DFT results

Ir6LaSr2Si6 (Fmmm, #69) | r²SCAN | average distance between La and its 16 nearest neighbours 3.268 Å